First-principles data

| Formula | Symmetry | Case | Functional | Remark | Result |
|---|---|---|---|---|---|
| one Ir atom on a substrate-free 1T-HfS$_2$ single layer with an isolated S vacancy in the upper atomic plane of S | - | - | r2SCAN+rVV10 | not checked against measurements | through-layer migration barrier for an atom landing on the upper face, relative to its landing site 1.73 eV; through-sheet diffusion barrier from below, starting at the landing site 1.56 eV |
| uncharged aqueous species [Ti(C$_2$H$_3$O$_3$)(OH)$_3$(H$_2$O)] | - | octahedral, singlet, ligand bound by 1 alcohol OH and 1 carboxyl O, protonated at coordinated alcohol O; ligand, in any protonation state: glycolate | B3LYP-D4/C-PCM with 12 explicit outer waters | - | mean titanium–carboxyl oxygen bond length 2.041 Å; mean bond length from Ti to the ligand's alcohol OH 2.273 Å; d$_{avg}$(Ti–OH) 1.837 Å; mean Ti–O(H2O) bond length 2.188 Å; count of donated hydrogen bonds to outer-sphere water 6; number of hydrogen bonds accepted from outer-sphere water molecules 5 |
| aqueous hydrolysis of Si(OH)$_3$-OH at the Si–O linkage | - | associative route in pure H₂O, 3 explicit waters in addition to the reactants | r2SCAN-D4/SMD//B3LYP-D4 | this method missed its lab check | activation free energy at 25 °C (largest rise from the reactants or any earlier minimum) 80.0 kJ mol⁻¹; decadic logarithm of the Eyring–Polanyi rate per bond in s⁻¹ at 25 °C in neat water -1.2 |
| gaseous VS | - | name: vanadium monosulfide | binary-encounter-Bethe (BEB) theory on Hartree-Fock orbitals with an ωB97M-V threshold | not checked against measurements; its ionization threshold is unsure; Hartree-Fock's electronic state may differ from DFT's | total electron ionization (EI) cross-section maximum 8.88 Å²; incident electron energy at maximum ionization cross section 53 eV |
| monoclinic gallium oxide | - | $\mathrm{N_{O}}$, on O bonded to 3 Ga at 1.87 Å on average, magnetization 1 μB per cell at charge +2 and 0 μB per cell at charge +1, not the lowest-energy form at charge +2 | HSE06 | one charge would lose its carrier to a band; from an extrapolated curve; such barriers missed their lab check, and real ones can be far lower | activation barrier for capture of an electron at charge +2, Marcus model 1.80 eV |
| Si0.5Ge0.5(100), with OH on each dimer's Si and H on its Ge, on alternate sides of the row | - | reaction O-H* + SiMe3(NMe2) → O-SiMe3* + HNMe2 (SiMe3(NMe2) = (dimethylamino)trimethylsilane), in-plane cell area 1.22 nm², pressure of the gas 10 Pa | transition-state theory on HSE06-D3(BJ)//r2SCAN+rVV10 | r2SCAN+rVV10 missed its lab check on sticking probabilities; one random arrangement of the alloy | Arrhenius parameter E$_a$ for the rate constant from the adsorbed state at 250 °C 0.59 eV; common logarithm of the forward reaction rate coefficient (per second, from the adsorbed state) at 250 °C 6.0; log10(k$_{rev}$/s⁻¹) at 250 °C 0.1; log10 of the reaction probability at 250 °C -4.3 |
| CuAl | C2/m | randomly placed Cu atoms on Al sites, 6.0 per 100 lattice sites, or 12% of the Al sites | LDA on PBEsol geometries | - | Fermi-level DOS per atom 0.22 states/(eV atom) |
| amorphous hydrogenated silicon carbonitride (a-SiCN:H) containing 21 at.% hydrogen (Si$_{46}$N$_{32}$C$_{26}$H$_{28}$ model) | - | reaction Si-C + NH3 → Si-NH2 + H-C of one molecule with one Si-C bond, scission of one 1.91 Å bond chosen for its low-energy product, with 2 N and 2 C around the attacked silicon and 1 H and 3 Si around the leaving carbon, whose other bonds lie 84°, 114° and 122° from it | transition-state theory on r2SCAN+rVV10 | not checked against measurements; the glass is a bond-switching model; this glass's gap and easiest reactions may be those of defects; no tunnelling or back reaction | log10 of the rate constant in s⁻¹ from the pre-reaction complex at 400 °C 7.8; log₁₀ k$_{eff}$ (effective rate per bond in s⁻¹, equilibrium with 1 bar gas, 400 °C) -5.6; log10 of the rate constant in s⁻¹ from the pre-reaction complex at 900 °C 10.0; log₁₀ k$_{eff}$ (effective rate per bond in s⁻¹, equilibrium with 1 bar gas, 900 °C) -1.2 |
| Cl substituting for Co at the coincidence interface of Si-terminated CoSi2(111) with Si-terminated 3C-SiC(111) | - | site of lowest segregation energy, one solute atom per 1.10 nm², near-coincidence match of 9:13 surface cells, in-plane rotation 13.9°, misfit accommodated by straining SiC 1.5% and 1.5% | r2SCAN | an idealized interface, with no sites tried inside the SiC; a lower, rearranged form isn't counted | smallest Cl-Si spacing around the Cl solute 2.32 Å; Bader charge of the Cl solute -0.85 e; atomic volume of the Cl solute (Voronoi) 16.5 Å3 |
| H-covered Ge(001)-2×1, with its top layer of Si | - | gain peak (mostly the Si-H stretch of SiH bonded to two Ge) in the infrared difference spectrum (after less before, reacting groups only, field normal to the surface, 20 cm-1 line width) of the step H* + H* → H2(g) (with both atoms from the first of two neighbouring top atoms that aren't dimerised (SiH-H and SiH-H); each site atom also has an outer H), 2.6 nm² surface cell | r2SCAN+rVV10 | not checked against measurements; this method's intensities are noisy on Si and Ge, and weak ones by twofold or more; the product may have lower forms | increase in infrared intensity per cell (equivalent single line of the same height) 15 km/mol |
| bare Mo(110) slab | - | Si atom (in SiH; bonded to H, and to 4 Mo of the surface) of the adsorbed product of the step SiH2* → SiH* + H* (earlier: SiH4 dissociates at its bond to H, then the fragment gives H to the face), at a coverage of 0.89/nm² | r2SCAN+rVV10 | the product may have lower forms | Si-H bond distance 1.49 Å; distance from Si to the nearest surface Mo atom 2.44 Å; longest Si–Mo bond length to the surface 2.88 Å; height above the topmost non-hydrogen atom of the adsorbate-free surface 1.9 Å |
| non-crystalline SiO$_2$ carrying 4.1 OH per nm² of surface | - | C atom (in a molecule with no bond to the surface; bonded to 3 H and C) of intact adsorbed EtCOOH, at a coverage of 0.69/nm² | r2SCAN+rVV10 | one small patch, and a learned potential made the glass; the surface is metastable, as it has a lower form | C-H bond distance 1.09 Å; C-C bond distance 1.52 Å; height above the topmost non-hydrogen atom of the adsorbate-free surface -1.0 Å |